Calculations on CaIr2Si2 in I4/mmm, #139 with phonons alone in PBEsol, at 300 K yield an electron mean free path λ (300 K) of 15.0 nm.
With phonons alone in PBEsol, at 300 K, we obtain for Cu2Li in I4/mmm, #139 an electron mean free path λ (300 K) of 22.9 nm.